First-principles data

AcRhPuO6 (P312) was studied in r2SCAN shifted to the HSE06 gap, where its refractive index in the long-wavelength limit equals 2.45, its high-frequency dielectric constant equals 6.00, its n(589 nm) equals 2.56, its long-wavelength birefringence equals 0.382, its birefringence (λ = 589 nm) equals 0.458 and its photon energy hν at the 1 per micron onset of direct absorption equals 1.92 eV.
Within r2SCAN shifted to the HSE06 gap, TlBa2LaO5 (Cmc21) is found to have a refractive index in the long-wavelength limit of 2.10, a high-frequency dielectric constant of 4.42, a n(589 nm) of 2.22, a long-wavelength birefringence of 0.026, a birefringence (λ = 589 nm) of 0.038 and a photon energy hν at the 1 per micron onset of direct absorption of 2.55 eV.
Within r2SCAN+rVV10 shifted to the HSE06 gap, BaNiScSe3 (P-1) is found to have a refractive index in the long-wavelength limit of 2.85, a high-frequency dielectric constant of 8.10, a n(589 nm) of 2.86, a long-wavelength birefringence of 0.459, a birefringence (λ = 589 nm) of 0.700 and a photon energy hν at the 1 per micron onset of direct absorption of 1.31 eV.
Within r2SCAN shifted to the HSE06 gap, La5Tc2O12 (C2/m) is found to have a refractive index in the long-wavelength limit of 2.67, a high-frequency dielectric constant of 7.15, a n(589 nm) of 2.57, a long-wavelength birefringence of 1.054, a birefringence (λ = 589 nm) of 0.432 and a photon energy hν at the 1 per micron onset of direct absorption of 0.64 eV.
Within r2SCAN shifted to the HSE06 gap, CsKNaF3 (P2_1/m) is found to have a refractive index in the long-wavelength limit of 1.45, a high-frequency dielectric constant of 2.10, a n(589 nm) of 1.46, a long-wavelength birefringence of 0.006, a birefringence (λ = 589 nm) of 0.007 and a V-number of 83.
Ca6ZrS8 (Fm-3m) was studied in r2SCAN shifted to the HSE06 gap, where its refractive index in the long-wavelength limit equals 2.21, its high-frequency dielectric constant equals 4.87, its n(589 nm) equals 2.32, its V-number equals 13, its photon energy hν at the 1 per micron onset of direct absorption equals 3.17 eV and its computed optical absorption onset relative to E_g equals 0.09 eV.
Sr6AsP2N (P2_1/c) was studied in r2SCAN+rVV10 shifted to the HSE06 gap, where its refractive index in the long-wavelength limit equals 2.65, its high-frequency dielectric constant equals 7.03, its n(589 nm) equals 3.25, its long-wavelength birefringence equals 0.066, its birefringence (λ = 589 nm) equals 0.344 and its photon energy hν at the 1 per micron onset of direct absorption equals 1.61 eV.
InAt (Cmcm) was studied in r2SCAN+rVV10 shifted to the HSE06 gap, where its refractive index in the long-wavelength limit equals 3.33, its high-frequency dielectric constant equals 11.1, its n(589 nm) equals 4.50, its long-wavelength birefringence equals 0.249, its birefringence (λ = 589 nm) equals 0.512 and its photon energy hν at the 1 per micron onset of direct absorption equals 1.15 eV.
Within r2SCAN shifted to the HSE06 gap, B2AsP (P-4m2) is found to have a refractive index in the long-wavelength limit of 2.92, a high-frequency dielectric constant of 8.50, a n(589 nm) of 3.07, a long-wavelength birefringence of 0.012, a birefringence (λ = 589 nm) of 0.009 and a photon energy hν at the 1 per micron onset of direct absorption of 3.48 eV.
Within r2SCAN shifted to the HSE06 gap, FrSbTeO6 (Imma) is found to have a refractive index in the long-wavelength limit of 1.89, a high-frequency dielectric constant of 3.58, a n(589 nm) of 1.94, a long-wavelength birefringence of 0.014, a birefringence (λ = 589 nm) of 0.014 and a photon energy hν at the 1 per micron onset of direct absorption of 3.33 eV.
C19H15N3 (P-1) was studied in r2SCAN+rVV10 shifted to the HSE06 gap, where its refractive index in the long-wavelength limit equals 1.84, its high-frequency dielectric constant equals 3.40, its n(589 nm) equals 1.91, its long-wavelength birefringence equals 0.340, its birefringence (λ = 589 nm) equals 0.400 and its V-number equals 17.
Within r2SCAN+rVV10 shifted to the HSE06 gap, Na3YBr6 (P2_1/c) is found to have a refractive index in the long-wavelength limit of 1.78, a high-frequency dielectric constant of 3.18, a n(589 nm) of 1.82, a long-wavelength birefringence of 0.008, a birefringence (λ = 589 nm) of 0.010 and a V-number of 31.